Simulation summary

PBEsol gives a (11-20) slab of Cd2Gd (P6/mmm, #191) (film thickness 9.8 Å) a mean density of states in a window of roughly ±0.2 eV centred on E_F of 1.140 states/eV per atom, a spin polarisation of the electronic states near the Fermi level of -20.33 % and a largest single-site spin moment (m_max) of 7.173 μB. r2SCAN gives a (100) slab of GaInBSb3 (Imm2, #44) (film thickness 8.3 Å) an E_vac − E_F of 4.3 eV. HSE06 gives a (001) slab of MgBaS2 (Pnma, #62) (film thickness 20.7 Å) a γ_surf of 0.6 J/m². r2SCAN predicts that a 2D slab of PtTiSe4 has a lattice parameter a of 3.622 Å, a lattice parameter b of 6.026 Å and a vertical distance between the top and bottom atoms of 3.308 Å. PET-OMAD-S (machine-learned potential) gives ZrNbCN (P3m1) an elastic modulus C44 of 123.0 GPa and a ν (Hill average) of 0.264. r2SCAN+rVV10 predicts that the Au(Ni) defect in Ni4Pd4Pt (I4/mmm, #139) (substituted fraction x = 1/12) has a mean density of states in a window of roughly ±0.4 eV centred on E_F of 0.914 states/eV per atom, a spin polarisation of the electronic states near the Fermi level of -66.98 %, a net spin magnetic moment per cell of 15.69 μB and a largest single-site spin moment (m_max) of 1.079 μB. LDA gives ordered Hf2.5Zr0.5Co (Cm, #8) a mean density of states in a window of roughly ±0.4 eV centred on E_F of 1.192 states/eV per atom. BEEF-vdW gives the (100) surface of InMnF3 (Ama2) (8.1 Å film) (remark: not the ground state) a largest single-site spin moment (m_max) of 4.549 μB. r2SCAN+SOC predicts that Pb3Sn5Ru (P-62m, #189) has a formation energy per atom of 0.1 eV/atom. r2SCAN predicts that Sb substituting for Si in TiRuSi (Pnma) (12.5% Sb) has a mean density of states in a window of roughly ±0.4 eV centred on E_F of 0.461 states/eV per atom. r2SCAN+rVV10 gives the neutral Al(In) defect (site 1 of 3) in Al5In3PAs7 (R3m, #160) (vs. pure elements, 48 atoms/cell) (remark: doubtful: it includes the strain energy of another functional's geometry) a defect formation enthalpy ΔH_f of -0.7 eV. PBEsol+D3(BJ) gives a (010) slab of rubidium hydrosulfide (P21/m, #11) (film thickness 15.1 Å) an IP of 4.5 eV. SevenNet-0 (machine-learned potential) predicts that GaPt3Fe (C2/c, #15) has an average volume per atom of 15 Å³/atom. r2SCAN gives a (100) slab of Gd2S3-type scandium oxide (Pnma, #62) (film thickness 11.2 Å) a γ_surf of 0.8 J/m². PET-OMat-S (machine-learned potential) predicts that BiMgSr2P (Cmc21, #36) has a Voigt–Reuss–Hill shear modulus of 22.63 GPa, a Young's modulus (Voigt–Reuss–Hill average) of 55.78 GPa, a maximum zone-centre vibrational frequency of the computational cell of 264.0 1/cm, a mixing energy relative to Sr2MgBi2 and Sr2MgP2 in the Cmc21 structure of 11.85 meV per atom, a ν (Hill average) of 0.232 and a polycrystalline longitudinal elastic wave velocity v_l of 3.743 km s⁻¹. N12-SX gives a (001) slab of Al4FeSc2Ge2 (I4/mmm, #139) (film thickness 9.4 Å) (remark: doubtful: it includes the strain energy of another functional's geometry) a γ_surf of 0.9 J/m². vdW-DF-C09 predicts that the neutral Ga(Sb) defect in GaBAsSb (Pmm2, #25) (vs. pure elements, 32 atoms/cell) (remark: doubtful: it includes the strain energy of another functional's geometry) has a defect formation enthalpy ΔH_f of -0.4 eV. LDA gives a (010) slab of Hg2CdSe3 (Cc, #9) (film thickness 13.0 Å) a conduction band minimum below the vacuum level of 4.9 eV. HSE06 predicts that InCuGe2O6 (R3, #146) has a mean density of states in a window of roughly ±0.4 eV centred on E_F of 0.436 states/eV per atom. N12-SX predicts that a (10-10) slab of 2H-copper aluminum oxide (P63/mmc, #194) (film thickness 12.3 Å) has a conduction band minimum below the vacuum level of 2.3 eV. r2SCAN predicts that the neutral Ge(Co) defect in GaCo2Ge (Fm-3m, #225) (32-site supercell) has a mean outward relaxation of the nearest neighbours around the defect of 0.120 Å and a maximum host-atom displacement of 0.139 Å. HSE06 predicts that BiLiCs2Cl6 (Fm-3m, #225) has a theoretical maximum gap around the Fermi energy of 4.559 eV and a theoretical highest occupied to lowest unoccupied eigenvalue gap of 4.559 eV. r2SCAN-L predicts that the P(O) defect in MoLuRa2O6 (I4/mmm, #139) (substituted fraction x = 1/18) has a mean density of states in a window of roughly ±0.4 eV centred on E_F of 0.354 states/eV per atom. vdW-DF-cx gives the (100) surface of AlAsO4 (Cmmm) (6.0 Å film) an IP of 8.1 eV.